Computed values

With DFT-r2SCAN, we obtain for Fe2IrPt6 (Fmmm) a mean Fe Bader volume of 9.3 Å³, a mean Ir Bader volume of 15.3 Å³ and a mean Pt Bader volume of 16.3 Å³.